Computed values

| crystal | case | theory | remark | Fermi level above the 4H-SiC VBM at which charge states +2 and 0 have equal formation energy [eV] | Fermi level above the 4H-SiC VBM at which charge states 0 and -1 have equal formation energy [eV] |
|---|---|---|---|---|---|
| interstitial C defect in the near-interface region of a SiO2/4H-SiC(11-20) stack | 0.7 Å into the amorphous SiO2 from interface 2, bonded to 1 C + 1 O at charge +2, bonded to 1 C + 1 O + 1 Si at charge -2 | HISS | one site in one model; the same calculation in HSE06 missed its lab check | 1.28 | 3.41 |